* Mn2CoPtNi2 in P4mm: DFT-r2SCAN (remark: doubtful) m$_{L}$ (most magnetic element) 0.010 μB
* Sc$_{2}$MnFeIr$_{2}$Al$_{2}$ in P$\bar{4}$m2, tetragonal: r2SCAN+rVV10 (remark: doubtful) m$_{L}$ (most magnetic element) 0.026 μB
* D03-ordered Fe$_{3}$Al, -3.6% strain along [111], no Poisson relaxation: DFT-PBEsol m$_{L}$ (most magnetic element) 0.046 μB, strain energy per atom 20.08 meV/atom, stress along the uniaxial loading direction (positive for tension) -16.25 GPa
* MnAgCuAl in F$\bar{4}$3m, cubic, -1% biaxial strain parallel to (001): DFT (LDA) m$_{L}$ (most magnetic element) 0.009 μB
* VMn$_{2}$Si in P4/mmm, tetragonal, (001) plane strained biaxially by +3%, remaining dimensions unchanged: DFT-PBEsol m$_{L}$ (most magnetic element) 0.013 μB, strain energy per atom 33.87 meV/atom, mean in-plane stress (negative in compression) 15.65 GPa
* MnFe$_{2}$Pt in I$\bar{4}$m2, tetragonal, lattice fixed to that of MoFe$_{2}$Pt: DFT (LDA) (remark: doubtful) m$_{L}$ (most magnetic element) 0.088 μB
* MoMnIrGe in F$\bar{4}$3m, cubic, -1% [001] uniaxial strain: DFT (LDA) m$_{L}$ (most magnetic element) 0.068 μB, strain energy per atom 0.893 meV/atom, stress along the uniaxial loading direction (positive for tension) -2.154 GPa
* ScFeC$_{2}$ in Amm2, orthorhombic, +1.6% biaxial strain parallel to (001): DFT (LDA) m$_{L}$ (most magnetic element) 0.022 μB, strain energy per atom 4.743 meV/atom, mean in-plane stress (negative in compression) 4.810 GPa